- a-SiO₂ with an OH site density of 4.1 sites/nm², reaction O-H* + MoCl5 → O-MoCl4* + HCl at a full inhibitor layer of phenylphosphonic acid (bound by PhPO3H2 + OH* → PC6H6O3* + H2O; 3.4 per nm²), in-plane cell area 1.45 nm², pressure of the gas 10 Pa: transition-state theory on HSE06-D3(BJ)//r2SCAN+rVV10 (remark: not checked against measurements; from a constrained structure, not a true saddle; one patch of a glass that a learned potential made; the final products' energy is unknown; the slab has a lower form; with estimated vibrations) base-10 logarithm of the per-site net rate in s⁻¹ at 250 °C, assuming no competing reactions -37.0, base-10 logarithm of the per-site net rate in s⁻¹ at 400 °C, assuming no competing reactions -28.9, base-10 logarithm of the per-site net rate in s⁻¹ at 550 °C, assuming no competing reactions -23.7